compound, space group, system, expt., functional, result
Ruddlesden-Popper Ni₂K₃F₇, -, -, -, r2SCAN+U, density ρ 3.60 g/cc; decomposition energy (negative if stable) -1 meV atom⁻¹
Si₃H₃OBr₇·H₂O, No. 1, spin-unpolarized, -, r2SCAN+D4, density ρ 2.79 g/cc
LiGaSe2, I-42d, -, "LiGaSe2 (Pna21): density 4.24 g/cm³ (single crystal, calculated from X-ray cell)", rev-vdW-DF2, density ρ 4.14 g/cc; decomposition energy (negative if stable) -64 meV atom⁻¹
BaCrPF, P4/nmm, -, -, r2SCAN, density ρ 4.83 g/cc; decomposition energy (negative if stable) 1 meV atom⁻¹; cohesive energy of the solid 4.54 eV/atom; total DOS at the Fermi energy 0.29 per eV per atom
Mo₂Rb₃Cl₉, No. 160, -, -, PBE, density ρ 3.00 g/cc; cohesive energy of the solid 3.39 eV/atom
Pa₂BaO₆, No. 155, -, -, r2SCAN, density ρ 7.11 g/cc; decomposition energy (negative if stable) 104 meV atom⁻¹; cohesive energy of the solid 7.19 eV/atom
symclosene (C₃O₃N₃Cl₃), No. 8, -, -, r2SCAN+D4, density ρ 2.00 g/cc; decomposition energy (negative if stable) 312 meV atom⁻¹
Sr2Be2RuO7, P-421m, -, -, r2SCAN, density ρ 4.35 g/cc; decomposition energy (negative if stable) 151 meV atom⁻¹; cohesive energy of the solid 5.41 eV/atom
YCoSn, Pnma, no spin, -, r2SCAN, density ρ 7.34 g/cc; cohesive energy of the solid 4.46 eV/atom; total DOS at the Fermi energy 0.63 per eV per atom
MnRuAs, P-62m, -, -, r2SCAN+rVV10, density ρ 8.75 g/cc; decomposition energy (negative if stable) -84 meV atom⁻¹; cohesive energy of the solid 4.80 eV/atom; total DOS at the Fermi energy 0.21 per eV per atom
InRbTe₂, No. 140, -, -, r2SCAN+rVV10, density ρ 5.27 g/cc; decomposition energy (negative if stable) -85 meV atom⁻¹; cohesive energy of the solid 3.02 eV/atom
KAsF₆Kr₂, No. 225, -, -, r2SCAN, density ρ 3.34 g/cc; decomposition energy (negative if stable) 44 meV atom⁻¹; cohesive energy of the solid 2.98 eV/atom
tantalum diantimonide (TaSb₂), No. 12, -, -, PBE, density ρ 10.21 g/cc; cohesive energy of the solid 4.65 eV/atom; total DOS at the Fermi energy 0.13 per eV per atom
BaBiO₄B, No. 11, -, -, r2SCAN, density ρ 5.85 g/cc; cohesive energy of the solid 5.50 eV/atom
MoLiS₂, No. 2, -, -, r2SCAN, density ρ 4.50 g/cc; decomposition energy (negative if stable) 12 meV atom⁻¹; cohesive energy of the solid 4.42 eV/atom
WVNaCl₆, No. 149, -, -, r2SCAN+U+rVV10, density ρ 3.59 g/cc; decomposition energy (negative if stable) 35 meV atom⁻¹
potassium iron disulfide (KFeS₂), No. 119, -, KFeS2 (C2/c): density 2.56 g/cm³, PBE, density ρ 2.92 g/cc; decomposition energy (negative if stable) 115 meV atom⁻¹; cohesive energy of the solid 3.72 eV/atom
HfZrN3, Pbam, -, -, r2SCAN, density ρ 7.98 g/cc; decomposition energy (negative if stable) 178 meV atom⁻¹; cohesive energy of the solid 6.83 eV/atom
Eu₃CaN₂Br₂, No. 8, -, -, r2SCAN, density ρ 6.44 g/cc; decomposition energy (negative if stable) 13 meV atom⁻¹; cohesive energy of the solid 4.22 eV/atom; total DOS at the Fermi energy 0.33 per eV per atom
PdMnAs, No. 216, -, -, PBE, density ρ 7.31 g/cc; decomposition energy (negative if stable) 122 meV atom⁻¹; cohesive energy of the solid 3.70 eV/atom; total DOS at the Fermi energy 0.29 per eV per atom
InSc₃N₄, No. 221, -, -, r2SCAN, density ρ 5.41 g/cc; decomposition energy (negative if stable) 89 meV atom⁻¹; cohesive energy of the solid 5.77 eV/atom
HgAgCs₄O₄, No. 65, -, -, r2SCAN, density ρ 5.43 g/cc; decomposition energy (negative if stable) 49 meV atom⁻¹; cohesive energy of the solid 2.76 eV/atom; total DOS at the Fermi energy 0.34 per eV per atom
Nb2Ni3ZnSn3, I-4m2, -, -, r2SCAN, density ρ 8.20 g/cc; decomposition energy (negative if stable) 26 meV atom⁻¹; cohesive energy of the solid 4.48 eV/atom; total DOS at the Fermi energy 0.16 per eV per atom
MnBaSi, No. 129, -, -, r2SCAN, density ρ 4.65 g/cc; decomposition energy (negative if stable) -30 meV atom⁻¹; cohesive energy of the solid 3.73 eV/atom; total DOS at the Fermi energy 0.14 per eV per atom
CrMoO4, Cm, -, -, r2SCAN+U, density ρ 5.54 g/cc; decomposition energy (negative if stable) 5 meV atom⁻¹
TaLi₃Te₄, No. 215, -, -, r2SCAN, density ρ 4.04 g/cc; decomposition energy (negative if stable) 37 meV atom⁻¹; cohesive energy of the solid 3.52 eV/atom
Na₂GeSi, No. 15, -, -, r2SCAN, density ρ 2.53 g/cc; decomposition energy (negative if stable) 2 meV atom⁻¹; cohesive energy of the solid 2.81 eV/atom
GaPdY, No. 62, -, -, PBE, density ρ 7.36 g/cc; decomposition energy (negative if stable) -62 meV atom⁻¹; cohesive energy of the solid 4.41 eV/atom; total DOS at the Fermi energy 0.62 per eV per atom
double perovskite strontium iron rhenium oxide, No. 225, -, -, r2SCAN+U, density ρ 6.95 g/cc; decomposition energy (negative if stable) -28 meV atom⁻¹; total DOS at the Fermi energy 0.25 per eV per atom
V₂SbAsO₆, No. 146, -, -, r2SCAN, density ρ 4.49 g/cc; cohesive energy of the solid 5.19 eV/atom
LaOS, I4/mmm, -, -, PBE, density ρ 4.97 g/cc; cohesive energy of the solid 6.07 eV/atom
RhSn4, C2/m, -, -, r2SCAN, density ρ 7.84 g/cc; cohesive energy of the solid 3.87 eV/atom; total DOS at the Fermi energy 0.443 per eV per atom